First-principles data

* Au2Pb (Fm-3m): PET-OMat-S (machine-learned potential) formation energy 0.1 eV/atom; vs lab value: Au2Pb (MgCu2 type (C15), Fd-3m): formation enthalpy -1.2 kJ/mol (298 K)
* MgMnZn (P4/nmm): DFT (r2SCAN) density 5.452 g/cm³, mean distance to the nearest neighbour 2.573 Å, lattice constant a 2.866 Å, lattice constant c 10.73 Å, mean distance from the Mn site to its 13 nearest neighbours 2.595 Å